Simulation summary

ωB97M-V//ωB97X-D3(BJ) predicts that the gas-phase DEA reaction CrOF3 + e⁻ → CrOF2 + F⁻ (remark: not checked against measurements) has a thermochemical threshold Eth(0 K) of 0.07 eV.

DFT (r2SCAN) predicts that an In atom (bonded to 6 O and 1 H; to 6 O without the defect; 2.30 Å from the defect) at interstitial H (charge -1; as H on metal; nearest metals Ga at 1.7 Å, Ga at 2.2 Å, In at 2.3 Å, In at 2.9 Å and Ga at 3.1 Å) in amorphous In-Ga mixed oxide with a molar In-to-Ga ratio of 1:1 (remark: such values missed their lab check, which had only other elements; a learned potential made the glass; usually not the lowest form at this charge; includes a lasting rearrangement of the glass) has a QCC C_Q for In-115 of -185 MHz and an asymmetry parameter η of the electric field gradient tensor of 0.37.

optB88-vdW on rev-vdW-DF2 geometries predicts that an ordered monolayer of the amine C12H27N (R-NH2 → RNH2*, R = dodecyl) on bare (-111)-oriented monoclinic ZrO2 surface (4.51 molecules/nm², 2 per cell) (remark: this kind of calculation missed its lab check; such changes were mostly too negative) has a work function shift relative to the uncoated surface, from the vacuum potential step in the absence of band bending of -2.39 eV.

ωB97M-V//ωB97X-D3(BJ) gives gaseous SiCl3(OSiH3) (name: trichloro(siloxy)silane) an energy change on structural relaxation of the cation after vertical ionization of -0.96 eV.

r²SCAN+rVV10//rev-vdW-DF2 predicts that the dissociation step *BH2OH → *BH2 + *OH on the (111) facet of Mo (remark: not checked against measurements) has a reaction energy for separately adsorbed reactants and products of -0.54 eV.

r²SCAN-D4//ωB97X-D3(BJ) gives the gas-phase dissociative electron attachment e⁻ + SiF2(OiPr) → SiF2⁻ + OiPr (remark: not checked against measurements) a thermochemical threshold Eth(0 K) of 2.57 eV.

CCSD(T)//ωB97X-D3(BJ) gives gaseous TeOCl (name: chlorooxotellurium) (remark: not checked against measurements; a ground state's spin is unsure) a negative-ion vertical detachment energy of 2.32 eV.

BEEF-vdW on rev-vdW-DF2 geometries gives an ordered monolayer of the thiol C8H18S (R-SH → RS* + ½ H2, R = octyl) on pristine TiN(100) (remark: not checked against measurements; a small difference, which magnifies errors) an incremental reaction energy per added molecule (3.20 → 3.74 nm⁻², negative if exothermic) of -1.4 eV and an incremental reaction energy per added molecule (3.74 → 4.48 nm⁻², negative if exothermic) of -1.1 eV.

transition-state theory on r²SCAN+rVV10 gives a single Co atom adsorbed on clean MgO(100) (remark: this method missed its lab check on barriers; the prefactor is assumed, and may be tenfold off) a surface-diffusion hop rate per path, lowest-barrier direction, 25 °C of 110 s⁻¹, a surface-diffusion hop rate per path, lowest-barrier direction, 100 °C of 19000 s⁻¹, a surface-diffusion hop rate per path, lowest-barrier direction, 250 °C of 8e+06 s⁻¹ and a surface-diffusion hop rate per path, lowest-barrier direction, 400 °C of 2.4e+08 s⁻¹.

HSE06 + transition-state theory with a kT/h prefactor gives an interfacial Ge dangling bond (Si₂Ge back-bonds) at SiO2 on unstrained Si0.5Ge0.5(001) (0.9 Å into the Si0.5Ge0.5 from interface 1, total charge +1, reaction: Ge-H + H in a bond of the channel → bare Ge + H2) (remark: one path at one site in one model; this method missed its lab check) a log10(k_forward [s⁻¹]), ZPE included, at 125 °C of 0.8, a log10(k_forward [s⁻¹]), ZPE included, at 400 °C of 6.0, a log10 of the ZPE-corrected reverse rate constant in s⁻¹ at 125 °C of 9.1 and a log10 of the ZPE-corrected reverse rate constant in s⁻¹ at 400 °C of 10.9.

DD-RSH-CAM gives W-site Fe in 2H-WSe2 (remark: this charge state isn't settled) a Fe–Se nearest-neighbour bond length for charge 0 of 2.54 Å, an iron displacement from the lattice site in the 0 charge state of 0.03 Å, a Fe–Se nearest-neighbour bond length for charge -1 of 2.54 Å, an iron displacement from the lattice site in the -1 charge state of 0.07 Å, a Fe–Se nearest-neighbour bond length for charge -2 of 2.52 Å and an iron displacement from the lattice site in the -2 charge state of 0.04 Å.

hybrid DFT (HSE06) predicts that S adatom on freestanding monolayer 1T-HfS2 (remark: a charge is only barely stable; such values missed their lab check) has a (0/2−) transition level above the valence band of 2.12 eV, a (0/2−) transition level below the conduction band of 0.06 eV and a defect level ε(0/-2) with respect to the vacuum level of -4.94 eV.